Task: estimate the DFT-HSE06 result for Ni2CuIn in P4/mmm (remark: doubtful: it includes the strain energy of another functional's geometry).
Answer: formation energy -0.08 eV/atom

Q: What does DFT-PBEsol give for Ni2Sn in Fd-3m?
A: The formation energy is -0.06 eV/atom.

Q: What does MACE-MPA-0 (machine-learned potential) give for ZnPb4Se2Te3 in I-4m2?
A: The formation energy is -0.32 eV/atom.

Task: estimate the BLYP result for Sc2AuIn in P4/mmm.
Answer: formation energy -0.61 eV/atom

Q: What does TM give for ordered Rb0.8K0.2H in R-3m?
A: The formation energy is -0.22 eV/atom.

Q: What does DFT-PBEsol give for Fe8Ga2AlZn in P-1?
A: The formation energy is -0.13 eV/atom.

Q: What does PET-OMat-S (machine-learned potential) give for In2Ga2Al3N7 in R3m?
A: The formation energy is -0.67 eV/atom.

Q: What does MACE-MPA-0 (machine-learned potential) give for Co4CuAgAl2 in Cmmm?
A: The formation energy is -0.04 eV/atom.

Task: estimate the DFT (LDA) result for YVO4 in I41/amd.
Answer: formation energy -3.37 eV/atom

Task: estimate the SevenNet-0 (machine-learned potential) result for PdMg5 in P-62m.
Answer: formation energy -0.22 eV/atom

Task: estimate the r2SCAN+D3(BJ) result for ordered HgBr1.5I0.5 in Cm.
Answer: formation energy -0.70 eV/atom

Q: What does MACE-MPA-0 (machine-learned potential) give for Zr3Ti3Ge2As in P-62m?
A: The formation energy is -0.85 eV/atom.

Task: estimate the DFT-HSE06 result for La4SeS3Cl4 in Pm.
Answer: formation energy -2.47 eV/atom

Task: estimate the SevenNet-0 (machine-learned potential) result for KZn2BSe3Cl2 in R32 (remark: doubtful: it relaxed to a cell whose proportions differ from the given one's by over 8%).
Answer: formation energy -0.85 eV/atom

In the lab, SiC (P63mc) shows a formation enthalpy of -66.6 kJ/mol (4H).
Q: What does DFT (LDA) give for 4H-SiC?
A: The formation energy is -0.27 eV/atom.

Q: What does r2SCAN+SOC give for Ag2CuSiS4 in I-4?
A: The formation energy is -0.44 eV/atom.

Task: estimate the r2SCAN+SOC result for SrCuPtGa2 in I-4m2.
Answer: formation energy -0.58 eV/atom

Q: What does optB88-vdW give for ordered In0.8Al0.2As0.2Sb0.8 in R3m (remark: doubtful: it includes the strain energy of another functional's geometry)?
A: The formation energy is -0.13 eV/atom.

Q: What does DFT-PBEsol give for Ba3S2Se in P-3m1?
A: The formation energy is -2.11 eV/atom.

Q: What does DFT-PBEsol give for CuSiAsSe in R3m?
A: The formation energy is -0.16 eV/atom.

Q: What does rVV10 give for SnCdSe2 in Pmmn?
A: The formation energy is -0.39 eV/atom.

Task: estimate the DFT-PBEsol result for La4Pt4Bi3Sb in Imm2.
Answer: formation energy -0.97 eV/atom

Task: estimate the PET-OMat-S (machine-learned potential) result for Li6AsBi in P-6m2.
Answer: formation energy -0.60 eV/atom

Task: estimate the r2SCAN+SOC result for TaCuSi2 in P4/nmm.
Answer: formation energy -0.35 eV/atom